First-principles data

harmonic transition-state theory on rev-vdW-DF2 gives the reaction Rh(chd)* + O* → Rh* + cyclo[CH(O)CH2CH2CHCHCH]* on Rh(111) (chd: 1,3-cyclohexadiene) (remark: this method missed its lab check on barriers; the saddle is only one stage's, and another may be higher; DFT didn't follow the whole path) a log10 of the forward rate constant in s⁻¹ at 200 °C, per site at unit coverages of -5.8, a log10 of the forward rate constant in s⁻¹ at 300 °C, per site at unit coverages of -2.8, a log10 of the forward rate constant in s⁻¹ at 400 °C, per site at unit coverages of -0.7 and a base-10 logarithm of the per-site reverse rate constant in s⁻¹ at 300 °C and unit coverages of 3.9. harmonic transition-state theory on r²SCAN+rVV10//rev-vdW-DF2 gives the surface reaction CH3C(C)C(C)CH_ads → CH3CC_ads + CHCC_ads over Ru(10-11) (remark: the same calculation in rev-vdW-DF2 missed its lab check on barriers) a log10 k_fwd (s⁻¹) at 200 °C of 4.9, a log10 k_fwd (s⁻¹) at 300 °C of 6.4, a log10 k_fwd (s⁻¹) at 400 °C of 7.5 and a base-10 logarithm of the per-site reverse rate constant in s⁻¹ at 300 °C and unit coverages of 1.2. harmonic transition-state theory on r²SCAN+rVV10//rev-vdW-DF2 gives the surface reaction Zn(C2H5)2(ads) + MoO2F2(ads) → Zn(C2H5)2F(ads) + MoO2F(ads) on Mo(110) (remark: the same calculation in rev-vdW-DF2 missed its lab check on barriers; a lower path, on which other bonds change too, may exist; only an estimate, as no saddle converged) a log10 of the forward rate constant in s⁻¹ at 200 °C, per site at unit coverages of 6.8, a log10 of the forward rate constant in s⁻¹ at 300 °C, per site at unit coverages of 8.0 and a log10 of the forward rate constant in s⁻¹ at 400 °C, per site at unit coverages of 8.9. harmonic transition-state theory on RPBE//rev-vdW-DF2 predicts that the surface reaction Ir(CH2CHCH2)3* + O* ⟶ Ir(CH2CHCH2)2(CH2CHCH)* + OH* on the Ir(211) slab has a log10 of the forward rate constant in s⁻¹ at 200 °C, per site at unit coverages of -11.3, a log10 of the forward rate constant in s⁻¹ at 300 °C, per site at unit coverages of -7.2, a log10 of the forward rate constant in s⁻¹ at 400 °C, per site at unit coverages of -4.3 and a base-10 logarithm of the per-site reverse rate constant in s⁻¹ at 300 °C and unit coverages of -10.6. harmonic transition-state theory on optB88-vdW//rev-vdW-DF2 gives the reaction ring-C6* → chain-C6* on Al/Ir-terminated IrAl(110) (chain-C6: a chain of bare carbon atoms, ring-C6: a ring of bare carbon atoms) (remark: the same calculation in rev-vdW-DF2 missed its lab check on barriers) a log10 k_fwd (s⁻¹) at 200 °C of 7.2, a log10 k_fwd (s⁻¹) at 300 °C of 8.3, a log10 k_fwd (s⁻¹) at 400 °C of 9.1 and a log10 k_r (s⁻¹) for the reverse reaction at 300 °C of -1.2. harmonic transition-state theory on RPBE//rev-vdW-DF2 gives the reaction TiCl4* + H* → TiCl3* + HCl* on Si/Ti-terminated C54-TiSi2(131) (axes a < b < c) (remark: only an estimate, as no saddle converged; a reactant or product has no intact minimum) a log10 of the forward rate constant in s⁻¹ at 200 °C, per site at unit coverages of 5.7, a log10 of the forward rate constant in s⁻¹ at 300 °C, per site at unit coverages of 7.1 and a log10 of the forward rate constant in s⁻¹ at 400 °C, per site at unit coverages of 8.1. harmonic transition-state theory on RPBE//rev-vdW-DF2 predicts that CCCC(ads) → 2 C2(ads) on CoSi2(111) with Si termination (remark: the surface itself rearranges) has a log10 k_fwd (s⁻¹) at 200 °C of 7.6, a log10 k_fwd (s⁻¹) at 300 °C of 8.7, a log10 k_fwd (s⁻¹) at 400 °C of 9.4 and a base-10 logarithm of the per-site reverse rate constant in s⁻¹ at 300 °C and unit coverages of 9.3.